Computed values

We ran transition-state theory on ωB97M-V//PBE0-D3(BJ) on the gas-phase reaction Hf(OEt)4 + HF → HfF(OEt)3 + EtOH (remark: not checked against measurements; the reactants first form a complex; the barrier from the reactants' complex may be much higher) and found that its log10 of the rate per molecule in s⁻¹ under 100 Pa of the co-reactant (200 °C) is 6.2, its log10 of the rate per molecule in s⁻¹ under 100 Pa of the co-reactant (300 °C) is 5.3 and its log10 of the rate per molecule in s⁻¹ under 100 Pa of the co-reactant (400 °C) is 4.8.

We ran optB88-vdW//r²SCAN+rVV10 on the reaction N-H* + Si2H6 → N-SiH3* + SiH4 on amorphous Si3N4 with 4.3 NH2 and 4.3 NH per 100 Å² of surface (1.16 nm² cell) (remark: not checked against measurements; its edge-sharing tetrahedra may be unusually reactive; one patch of a glass that a learned potential made; the slab has a lower form) and found that its reaction energy (from the separated reactants to the adsorbed products) is -1.10 eV, its reaction energy (from the separated reactants to the separated products) is -0.80 eV and its desorption energy of the gaseous product is 0.30 eV.

We ran RPBE//rev-vdW-DF2 on the bond scission of adsorbed SiF2CH3 that gives SiFCH3* and F* on ruthenium (0001) and found that its activation barrier from the adsorbed reactant is 1.05 eV.

When the gas-phase dissociation ZrCpH3 → ZrCpH2 + H is calculated with B2GP-PLYP-D3(BJ)//ωB97X-D3(BJ) (remark: not checked against measurements), the bond dissociation energy at 0 K is 3.04 eV.